Calculated properties

* TlC3H2Se (space group No. 2): DFT (r2SCAN) electron density of states mass 1.7 m_e, effective density of conduction states at 300 K 5.5e+19 per cm³, distance to the next conduction band 0.01 eV, hole mass 0.92 m_e, hole density of states mass 2.1 m_e, effective density of valence states at 300 K 7.5e+19 per cm³
* metamunirite (NaVO3): DFT (r2SCAN) electron density of states mass 10 m_e, effective density of conduction states at 300 K 8.3e+20 per cm³, distance to the next conduction band 0.00 eV, hole mass 9.0 m_e, hole density of states mass 15 m_e, effective density of valence states at 300 K 1.5e+21 per cm³
* C3H7NO2 (space group Pna21): r2SCAN+rVV10 electron density of states mass 11 m_e, effective density of conduction states at 300 K 9.5e+20 per cm³, distance to the next conduction band 0.00 eV, hole mass 5.2 m_e, hole density of states mass 4.4 m_e, effective density of valence states at 300 K 2.3e+20 per cm³
* C15H18ClNO (space group No. 2): r2SCAN+rVV10 electron density of states mass 4.9 m_e, effective density of conduction states at 300 K 2.7e+20 per cm³, distance to the next conduction band 0.00 eV, hole mass 17 m_e, hole density of states mass 8.7 m_e, effective density of valence states at 300 K 6.4e+20 per cm³
* SrCu2GeSe4 (space group Pmn21): r2SCAN+rVV10 electron density of states mass 0.17 m_e, effective density of conduction states at 300 K 1.7e+18 per cm³, distance to the next conduction band 0.74 eV, hole mass 0.87 m_e, hole density of states mass 1.7 m_e, effective density of valence states at 300 K 5.6e+19 per cm³
* Li2SmSbS4 (space group No. 10): DFT (r2SCAN) electron density of states mass 1.2 m_e, effective density of conduction states at 300 K 3.4e+19 per cm³, distance to the next conduction band 0.08 eV, hole mass 0.37 m_e, hole density of states mass 0.46 m_e, effective density of valence states at 300 K 8e+18 per cm³
* PuWO6 (space group R-3): DFT (r2SCAN) electron density of states mass 2.3 m_e, effective density of conduction states at 300 K 8.6e+19 per cm³, distance to the next conduction band of its spin 0.25 eV, hole mass 11 m_e, hole density of states mass 12 m_e, effective density of valence states at 300 K 9.9e+20 per cm³
* Mg3WO6 (space group No. 205): DFT (r2SCAN) electron density of states mass 20 m_e, effective density of conduction states at 300 K 2.2e+21 per cm³, distance to the next conduction band 0.00 eV, hole mass 5.6 m_e, hole density of states mass 12 m_e, effective density of valence states at 300 K 1e+21 per cm³
* Rb2Al2P2S9 (space group No. 31): r2SCAN+rVV10 electron density of states mass 3.3 m_e, effective density of conduction states at 300 K 1.5e+20 per cm³, distance to the next conduction band 0.00 eV, hole mass 2.4 m_e, hole density of states mass 3.5 m_e, effective density of valence states at 300 K 1.6e+20 per cm³
* Ni2HfGeO6 (space group R3): r2SCAN+U electron density of states mass 13 m_e, effective density of conduction states at 300 K 1.1e+21 per cm³, distance to the next conduction band of its spin 0.03 eV, distance to the conduction bottom of the other spin 0.15 eV, hole mass 5.3 m_e, hole density of states mass 11 m_e
* Ho2O2Se (space group P-3m1): DFT (r2SCAN) electron density of states mass 0.99 m_e, effective density of conduction states at 300 K 2.5e+19 per cm³, distance to the next conduction band 2.31 eV, hole mass 0.74 m_e, hole density of states mass 2.0 m_e, effective density of valence states at 300 K 6.9e+19 per cm³
* Fr2LiEuCl6 (space group No. 225): r2SCAN+rVV10 electron density of states mass 3.4 m_e, effective density of conduction states at 300 K 1.6e+20 per cm³, distance to the conduction bottom of the other spin 4.09 eV, hole mass 2.5 m_e, hole density of states mass 4.6 m_e, effective density of valence states at 300 K 2.5e+20 per cm³
* Li2PbGeSe4 (space group No. 121): DFT (r2SCAN) electron density of states mass 2.2 m_e, effective density of conduction states at 300 K 8.3e+19 per cm³, distance to the next conduction band 0.14 eV, hole mass 0.69 m_e, hole density of states mass 0.72 m_e, effective density of valence states at 300 K 1.5e+19 per cm³
* LiAgZn2F6 (space group No. 15): DFT (r2SCAN) electron density of states mass 0.57 m_e, effective density of conduction states at 300 K 1.1e+19 per cm³, distance to the next conduction band 2.96 eV, hole density of states mass 34 m_e, effective density of valence states at 300 K 5e+21 per cm³, distance to the next valence band 0.00 eV
* Al2Sn2S5 (space group No. 33): DFT (r2SCAN) electron density of states mass 2.2 m_e, effective density of conduction states at 300 K 8e+19 per cm³, distance to the next conduction band 0.00 eV, hole mass 0.75 m_e, hole density of states mass 1.6 m_e, effective density of valence states at 300 K 4.9e+19 per cm³
* C20H16N4O16Yb2 (space group No. 2): r2SCAN+rVV10 electron density of states mass 23 m_e, effective density of conduction states at 300 K 2.7e+21 per cm³, distance to the next conduction band of its spin 2.97 eV, hole mass 6.0 m_e, hole mass within layers 4.0 m_e, hole density of states mass 6.1 m_e